Calculated properties

Q: What does DFT (PBEsol) give for M'-type yttrium tantalate?
A: The mean distance from Ta to its 4 nearest neighbours is 1.930 Å.